DFT results

Formula & Space group & Case & Functional & Remark & Near-E$_{F}$ spin polarization [%] \\
\hline
CoAg & P$\bar{6}$m2 & (11$\bar{2}$0) face, slab thickness = 9.3 Å & DFT (r2SCAN) & doubtful & -56.25 \\